First-principles data

With SevenNet-l3i5 (machine-learned potential), we obtain for tetragonal CoPd2NiAl4 in I4mm a volume of 13.3 Å³/atom.
Calculations on V3WSi8 in Immm with GGA-PBE yield a volume of 13.1 Å³/atom.